First-principles data

| Crystal | Symmetry | Case | Theory | Remark | Work function φ [eV] |
|---|---|---|---|---|---|
| HT-PtTiGe | Pnma | (010) slab, film thickness 3.9 Å | DFT (LDA) | - | 4.70 |
| orthorhombic Pd<sub>4</sub>Pt<sub>3</sub>Hf | Immm | (010) slab, film thickness 9.9 Å | r²SCAN+SOC | - | 4.86 |
| tetragonal GaInPd<sub>2</sub> | P4/mmm | (110) slab, film thickness 10.9 Å | MVS | doubtful: the run may have ended in a false, metastable or unconverged electronic or spin state | 4.62 |
| rhombohedral Pd<sub>3</sub>Co | R-3m | (11-20) slab, film thickness 5.4 Å | DFT (PBEsol) | - | 4.89 |
| tetragonal Al<sub>4</sub>ZnNi | I4<sub>1</sub>/amd | (110) slab, film thickness 6.1 Å | BEEF-vdW | - | 4.68 |
| monoclinic Ga<sub>2</sub>InScN<sub>4</sub> | C2/m | (010) slab, film thickness 7.8 Å | DFT (r2SCAN) | - | 4.55 |
| hexagonal Zn<sub>3</sub>Cu<sub>2</sub>AuHf<sub>3</sub> | P-62m | (10-10) slab, film thickness 12.0 Å | hybrid DFT (HSE06) | - | 3.88 |
| monoclinic TiZrSe<sub>2</sub>Te<sub>2</sub> | P2/m | freestanding sheet, 2-layer stack | TASK | - | 4.96 |
| orthorhombic In<sub>5</sub>Au<sub>3</sub>Sb | Imm2 | (010) slab, film thickness 20.9 Å | DFT (PBEsol) | - | 4.25 |
| trigonal Zn<sub>2</sub>CaBaGe<sub>2</sub> | P-3m1 | (11-20) slab, film thickness 8.7 Å | DFT (PBEsol) | - | 3.21 |
| Hf2B3 | Cmcm | (100) surface, 5.2 Å film | DFT (r2SCAN) | - | 4.65 |
| Y2Ta2C3 | C2/m | (001) surface, 10.9 Å film | HSE12s | - | 3.92 |